According to r2SCAN, Ba$_{2}$SrOs$_{3}$Ir$_{3}$B$_{6}$ in F222 has a ΔH$_{f}$ of -0.43 eV per atom.